Computed values

Se_N substitutional at a three-Ga-backed N dangling-bond site near a SiO2/polar-face GaN interface, 1.0 Å into the GaN from its (000-1) nitrogen-face interface with SiO2 (interface 2) / DFT-r2SCAN (remark: one site in one model; not checked against measurements) / passivation reaction energy (negative if exothermic) exchanging atoms with trigonal Se and N2 molecules (Fermi level at mid-gap of GaN): -0.72 eV